Simulation summary

Calculations on Zr2TaNbGe2 in #115 with rev-vdW-DF2 yield an average DOS within approximately ±0.2 eV of the Fermi level of 0.408 states/eV per atom.

With DFT-LDA, we obtain for V2Sn in #139 an average DOS within approximately ±0.2 eV of the Fermi level of 0.631 states/eV per atom and a mean magnitude of the group velocity on the Fermi surface of 3.532 10⁵ m/s.

Calculations on Au6AgPd in #65 (in the unit cell of Au6LiAg) with r2SCAN meta-GGA yield an average DOS within approximately ±0.2 eV of the Fermi level of 0.298 states/eV per atom.

With r2SCAN meta-GGA, we obtain for Ti2HfNbC4 in P4mm (on the lattice of Ti2TaNbC4) an average DOS within approximately ±0.2 eV of the Fermi level of 0.222 states/eV per atom.

With optPBE-vdW, we obtain for ScNbRh4 in #216 an average DOS within approximately ±0.2 eV of the Fermi level of 1.311 states/eV per atom, a Voigt–Reuss–Hill shear modulus of 84.96 GPa, an isotropic Young's modulus in the Voigt–Reuss–Hill (VRH) scheme of 223.2 GPa, a C11 of 280.7 GPa, a C12 of 158.9 GPa and a C44 of 106.2 GPa.

With LAK, we obtain for Au7Cu in #225 an average DOS within approximately ±0.2 eV of the Fermi level of 0.286 states/eV per atom.

Calculations on LaTaGe in #129 (in the unit cell of LaZrGe) with optB86b-vdW yield an average DOS within approximately ±0.2 eV of the Fermi level of 0.893 states/eV per atom.

With HISS, we obtain for Ge6SiC in #160 (under uniaxial strain of +1% in the [0001] direction) an average DOS within approximately ±0.2 eV of the Fermi level of 0.039 states/eV per atom, an elastic strain energy of 1.350 meV/atom and a uniaxial tensile stress (negative in compression) of 2.194 GPa.

Calculations on TaWS2Se2 in P3m1 (+3% biaxial strain in the (0001) plane, other dimensions held) with LAK yield an average DOS within approximately ±0.2 eV of the Fermi level of 0.429 states/eV per atom.

With GGA-PBEsol, we obtain for W3VC4 in #25 an average DOS within approximately ±0.2 eV of the Fermi level of 0.434 states/eV per atom, a Voigt–Reuss–Hill shear modulus of 242.3 GPa, an isotropic Young's modulus in the Voigt–Reuss–Hill (VRH) scheme of 598.5 GPa, a polycrystalline Poisson's ratio ν (Hill average) of 0.235, a polycrystalline longitudinal sound velocity of 7.196 km/s and an aggregate shear-wave velocity VS of 4.236 km/s.

Calculations on L12 Ni3Pd with GGA-PBEsol yield an average DOS within approximately ±0.2 eV of the Fermi level of 1.630 states/eV per atom, a mean magnitude of the group velocity on the Fermi surface of 2.622 10⁵ m/s, a spin polarization near EF of -77.33 %, a Voigt–Reuss–Hill shear modulus of 98.00 GPa, an isotropic Young's modulus in the Voigt–Reuss–Hill (VRH) scheme of 255.8 GPa and a C11 of 303.8 GPa.

Calculations on ZrCdNAs in #166 with TM yield an average DOS within approximately ±0.2 eV of the Fermi level of 0.167 states/eV per atom.